First-principles data

Task: estimate the DFT (PBE) result for trigonal Mg2Mn2SeTe3 (space group P3m1) (remark: not the ground state).
Answer: magnetic moment per atom 1.24 μB/atom

Q: What does r2SCAN meta-GGA give for monoclinic FeKO6Si2 (space group C2/c)?
A: The theoretical gap between occupied and unoccupied bands at the sampled k-points (may overestimate the band gap, reported as 0 below 0.1 eV) is 2.23 eV.

Task: estimate the GFN1-xTB (tight binding) result for hexagonal Ga2InN3 (space group P63mc) (+1% uniaxial strain along [11-20]).
Answer: ΔE vs. the undeformed cell 0.510 meV per atom and tension-positive uniaxial stress 1.144 GPa

Q: What does DFT (PBEsol) give for monoclinic In2Mg5 (space group C2/m) (+2% biaxial strain in the (100) plane)?
A: The a-axis lattice constant is 15.60 Å, the unit-cell parameter b is 6.275 Å, the length of lattice vector c is 7.492 Å, the volumetric mass density is 3.600 g/cm^3, the nearest-neighbor distance averaged over all atoms is 2.971 Å and the shortest Mg–neighbor distance in the first coordination shell is 2.953 Å.